compound, system, method, remark, isotropic part of the ²⁵Mg hyperfine tensor [MHz], ²⁵Mg axial hyperfine parameter b (A∥ = a + 2b) [MHz]
magnesia (MgO), "B(Mg)–B(Mg) complex, charge -1, spin 1/2, about C2v symmetry, nucleus: Mg with 6 O at 1.91 to 2.14 Å, 4.4 Å from the atom with the most spin, mean of 2 alike", r²SCAN on HSE06 geometries, the isotropic part lacks core polarization, -5.56, -0.43